{"compound": "polar orthorhombic HfO₂", "space_group": "Pca2₁, No. 29", "system": "Ta_Hf–Zr_Hf complex, charge 0, spin 1/2, about C1 symmetry, nucleus: Hf with 7 O at 2.04 to 2.26 Å, 3.38 Å from the atom with the most spin", "method": "HSE06 hybrid DFT", "remark": "hardly checked against measurements for such a metal; the electron may be partly the host's own; the isotropic part lacks core polarization", "¹⁷⁷Hf Fermi contact hyperfine interaction [MHz]": 13.1, "axial part (A∥ − A_iso)/2 of the ¹⁷⁷Hf hyperfine tensor [MHz]": -0.39}